formula	space group	case	lab value	method	remark	result
TaHf3SiGe	C2, #5	-	-	TPSS	-	calculated band gap 0.0 eV
intermetallic Ta2CrFeRu2	C2/m, #12	+4.5% [100] uniaxial strain	-	PBEsol	-	net moment 0.2 μB per atom
potassium calcium tin oxide (KCaSn2O6)	Cmmm, #65	-	-	SevenNet-0 (machine-learned potential)	-	bulk modulus 125 GPa
Bi5SbS4Te5	P3m1	+2% biaxial strain in the (0001) plane	-	PET-OMat-S+D3(BJ) (machine-learned potential)	-	energy relative to the unstrained cell 5.126 meV/atom; mean in-plane stress, positive in tension 1.346 GPa
strontium lead hydride (SrPbH6)	R-3, #148	-	-	PBEsol+D3(BJ)	doubtful: it includes the strain energy of another functional's geometry	energy of formation 0.1 eV per atom
strontium tin iodide (Sr2SnI6)	R-3m, #166	-	-	PET-OMAD-S+D3(BJ) (machine-learned potential)	-	volume 39 Å³ per atom
B8 beryllium selenide	-	pressurized to 8 GPa	BeSe (F-43m) at ambient pressure: band gap = 4.2 eV	HLE16	-	calculated band gap 0.9 eV
C3H12AlN	R3m, #160	pressurized to 1 GPa	-	HSE06+D3	doubtful: two programs disagree under rVV10	mean electron mass 1.66 electron masses
AlB2-type MnB2	P6/mmm	+3.38% shear strain between [1-100] and [0001]	unstrained MnB2 (AlB2 type, P6/mmm): saturation moment per atom = 0.0833 μB (bulk magnetic measurements)	AM05	-	net moment 0.0 μB per atom
Cr2S3Se	P3m1, #156	(0001)-plane biaxial strain: +1%	-	rev-vdW-DF2	-	energy relative to the unstrained cell 2.317 meV/atom; mean in-plane stress, positive in tension 2.266 GPa
K5AgO2Se	P4/mmm	+2% uniaxial strain along [001]	-	r2SCAN+rVV10	doubtful	hole mass (harmonic mean over directions) 2.323 m_e
intermetallic MgIr2Sn2	P-3m1, #164	-	-	HSE06	-	lowest optical phonon at the zone centre (negative if imaginary) 81.58 cm⁻¹